Calculations on tetragonal WMoO6 (P4/nmm) with r2SCAN meta-GGA yield a mean atomic volume of 14.1 Å^3/atom.

With PET-OMat-S (machine-learned potential), we obtain for Ta2SiGe (Pmc21) a mean atomic volume of 16.1 Å^3/atom.